{"formula": "hexagonal silicon carbide", "sg": "P63mc", "case": "Cu on Si's site at the C core of the Frank partial of vacancy type, 4H, 1/4[0001] Burgers vector, ⟨11-20⟩ line, (0001) fault, lowest core configuration found, one defect per 12.3 Å of dislocation line", "xc": "HSE06 on r²SCAN geometries", "remark": "the same calculation in r2SCAN missed its lab check in Si; the clean core has a lower form, which was corrected for; the core shifts or is rebuilt, so it depends on the defects' spacing", "dislocation binding energy of the defect with charge -1, positive if attractive [eV]": 2.90, "dislocation binding energy of the defect with charge +1, positive if attractive [eV]": 4.50}
{"formula": "bare Si0.5Ge0.5(100), with buckled dimers (p(2×2))", "case": "F atom (bonded to C; one of 6 alike) of intact adsorbed hexafluorobutadiene, coverage 0.82 per nm²", "xc": "r²SCAN on r²SCAN+rVV10 geometries", "remark": "one random arrangement of the alloy", "Bader atomic charge q(F) in the electronic ground state [e]": -0.66, "net Bader charge of the core-ionized fluorine atom, core-hole charge included [e]": 0.04, "number of electrons gained by the adsorbate on core-hole formation from Bader analysis, which overestimates the charge transfer": 0.32, "CLS_max − CLS_min for F 1s over like atoms (initial state) [eV]": 0.61}
{"formula": "CHC on N-precovered Ir(111) (3.9 N/nm²)", "case": "simulation cell of 1.03 nm² in the surface plane", "xc": "optB88-vdW//rev-vdW-DF2", "remark": "the same calculation in rev-vdW-DF2 missed its lab check on clean surfaces", "formation energy relative to CH4(g) and H2(g) [eV]": 3.17, "ΔΔE_ads vs. clean surface (positive = weaker binding) [eV]": 0.55}
{"formula": "aqueous reaction of H2O2 with GeH(GeH3)2-GeH3 (a model cluster for germanium) that oxidizes the Ge–Ge bond", "case": "3 additional explicit water molecules, 1 M etchant, single-step oxidation", "xc": "ωB97M-V/C-PCM//B3LYP-D4", "remark": "this method missed its lab check", "TS free energy vs. isolated reactants (2 new Ge-O bonds, Ge-Ge and O-O cleaved) at 25 °C [kJ/mol]": 177.6}
{"formula": "Ta2AlC", "sg": "P63/mmc", "case": "B trapped at a vacancy of C", "xc": "RPBE on rescaled r²SCAN geometries", "remark": "not checked against measurements; the lowest interstitial has a host atom off its site, which may take a high barrier to reach; in the undisturbed crystal it would dissolve less, bind to vacancies more strongly and perhaps move faster", "base-10 logarithm of the number of vacancies per host atom needed to bind half of the boron atoms at 100 °C": -38.6, "base-10 logarithm of the number of vacancies per host atom needed to bind half of the boron atoms at 400 °C": -21.3, "base-10 logarithm of the number of vacancies per host atom needed to bind half of the boron atoms at 800 °C": -13.3}
{"formula": "SiO2 on the Si3N4 substrate", "case": "Si atom (bonded to 2 O at 1.60 to 1.62 Å and 2 N at 1.67 to 1.80 Å; bonded to the added O; 0.8 Å into the amorphous Si3N4 from the interface) at a Si dangling bond (backed by two N and one O) with added O (charge -1; 0.1 Å into the amorphous Si3N4 from the interface) in a stack", "xc": "HSE06", "remark": "one small model of the interface; a lower structure may be missing", "IAO partial charge on Si in the ground state [e]": 1.65}
{"formula": "thermal ALD of Ru on Ru(10-11) from Ru(PhEt)(chd), then O3, then H2", "case": "doses: 10 Pa for 2 s then 100 Pa for 10 s then 100 Pa for 10 s, with 5 s purges, PhEt: ethylbenzene, chd: 1,3-cyclohexadiene", "xc": "a mean-field microkinetic model on optB88-vdW//rev-vdW-DF2 (worse than guessing on published processes)", "remark": "this model missed its lab check; the model has no sink for the precursor's carbon, so any that stays limits growth; saturation is unsure, as dense layers rebuild the surface", "lower limit of the ALD temperature window (scanned from 50 to 400 °C) [°C]": 50}
{"formula": "α-cristobalite SiO2(101) with 4.9 single silanols per nm²", "case": "C atom (in a molecule with no bond to the surface; bonded to 3 H and C) of intact adsorbed (1,3-cyclohexadiene)(methylcyclopentadienyl)iridium, coverage 0.61 per nm²", "xc": "r²SCAN+rVV10", "d_C-H [angstrom]": 1.09, "C-C bond distance [angstrom]": 1.49, "perpendicular height above the outermost heavy atom of the adsorbate-free substrate [angstrom]": 2.1}
{"formula": "CHCCHCCHO(a) → CHCCHCCH(a) + O(a) on the Rh(100) facet", "xc": "harmonic transition-state theory on rev-vdW-DF2", "remark": "this method missed its lab check on barriers", "log10 of the forward rate constant in s⁻¹ at 200 °C": 1.8, "log10 of the forward rate constant in s⁻¹ at 300 °C": 3.8, "log10 of the forward rate constant in s⁻¹ at 400 °C": 5.2, "log10 of the reverse reaction rate per site in s⁻¹ at unit coverages and 300 °C": 4.6}
{"formula": "GeH2(OH)–SeGeH3 + H2O (aqueous Ge–Se cleavage, GeSe cluster model)", "case": "3 additional explicit water molecules, pure water, direct pathway without an adduct", "xc": "ωB97M-V/C-PCM//B3LYP-D4", "remark": "this method missed its lab check", "free energy of activation ΔG_act (25 °C, max. rise from reactants or any prior minimum) [kJ/mol]": 79.9, "log10 of the Eyring rate constant per bond (s⁻¹) in pure water at 25 °C": -1.2}
{"formula": "CuCl(110)", "case": "reaction Cu(CO)2* + Cl* → Cu vacancy + CuCl(CO)2(g) at a top Cu atom (originally bonded to 3 Cl), 1.60 nm² cell", "xc": "RPBE//r²SCAN+rVV10", "remark": "not checked against measurements; a state may be metastable; the whole slab distorted, so it may not be the real surface", "etch product desorption energy [eV]": 0.17}
{"formula": "bare RuAl(110)", "case": "C atom (in C10H9Co2O4; bonded to O and Co, and to 2 Ru and Al of the surface) of reacted dicobalt hexacarbonyl tert-butylacetylene (split into C10H9Co2O4 (on Al and Ru), 2 × CO (on Ru) and H (on Ru)), coverage 1.00 per nm²", "xc": "r²SCAN ΔSCF on r²SCAN+rVV10 geometries", "remark": "not checked against measurements; other products may be lower", "core-level C 1s binding-energy shift (relative to C bonded to O and Co in gaseous CCTBA, a mean over 6 such atoms, after adding the adsorbate-free surface's work function) [eV]": -3.10, "initial-state part of the C 1s shift (relative to C bonded to O and Co in gaseous CCTBA, a mean over 6 such atoms, after adding the adsorbate-free surface's work function) [eV]": -0.09, "final-state (screening) part of the C 1s shift (relative to C bonded to O and Co in gaseous CCTBA, a mean over 6 such atoms, after adding the adsorbate-free surface's work function) [eV]": -3.01}